Simulation summary

* 4H-silicon carbide (P6₃mc), Cr_Si center, Si(k) site, total magnetization 2 μ_B (q = 0) and 3 μ_B (q = -1): HISS (remark: this method missed its lab check) transition level above valence band (0/-1) 2.43 eV, transition level below conduction band (0/-1) 1.26 eV; vs observed: SiC (4H, P63mc): defect level below the conduction band = 0.18 eV (for Cr, acceptor, cubic site, DLTS and radiotracer), defect level below the conduction band = 0.74 eV (for Cr, acceptor)